DFT results

compound, symmetry, system, method, remark, result
Os1 Si1, #221, "freestanding [111]-oriented nanowire, 0.94 nm in diameter,, 28 atoms per repeat, as Os14Si14, 300 K, current along the wire", PBEsol on rescaled r2SCAN geometries, not checked against measurements, ballistic conductance 6.76 G₀; ballistic conductance per cross-sectional area 0.751 ×10¹⁵ S/m²; ratio to the bulk's ballistic conductance per area 1.55; ratio to the bulk's conductivity (at the same constant relaxation time) 0.459
Al3 Pd2, #164, "freestanding [0001]-oriented nanowire, 0.82 nm in diameter,, 17 atoms per repeat, as Al10Pd7, 300 K, current along the wire", r2SCAN meta-GGA, not checked against measurements, ballistic conductance (Fermi level shifted by -0.2 eV) 4.83 G₀; ballistic conductance (Fermi level shifted by -0.1 eV) 2.68 G₀; ballistic conductance (Fermi level shifted by +0.1 eV) 5.97 G₀; ballistic conductance (Fermi level shifted by +0.2 eV) 6.78 G₀
Al3 Pt2, #164, "freestanding [101̄0]-oriented nanowire, 0.75 nm in diameter,, 20 atoms per repeat, as Al12Pt8, 300 K, current along the wire", PBEsol on rescaled r2SCAN geometries, not checked against measurements; partly reconstructed from the ideal cut; a lower structure may have been missed, ballistic conductance (Fermi level shifted by -0.2 eV) 1.86 G₀; ballistic conductance (Fermi level shifted by -0.1 eV) 1.91 G₀; ballistic conductance (Fermi level shifted by +0.1 eV) 1.61 G₀; ballistic conductance (Fermi level shifted by +0.2 eV) 1.64 G₀
Al1 Os1, #221, "freestanding [111]-oriented nanowire, 0.45 nm in diameter,, 6 atoms per repeat, as Al3Os3, 300 K, current along the wire", PBEsol + non-self-consistent spin-orbit coupling on rescaled r2SCAN geometries, not checked against measurements, ballistic conductance 4.00 G₀; ballistic conductance per cross-sectional area 1.99 ×10¹⁵ S/m²; ratio to the bulk's ballistic conductance per area 1.59; ratio to the bulk's conductivity (at the same constant relaxation time) 1.38
N1 W2, #141, "freestanding [110]-oriented nanowire, 0.78 nm in diameter,, 24 atoms per repeat, as W16N8, 300 K, current along the wire", PBEsol + non-self-consistent spin-orbit coupling on rescaled r2SCAN geometries, "not checked against measurements; partly reconstructed from the ideal cut; functionals differ widely on its moments; its moments gain little, and may vanish with more k-points; run without spin, though it may be magnetic", ballistic conductance 1.82 G₀; ballistic conductance per cross-sectional area 0.298 ×10¹⁵ S/m²; ratio to the bulk's ballistic conductance per area 0.338; ratio to the bulk's conductivity (at the same constant relaxation time) 0.110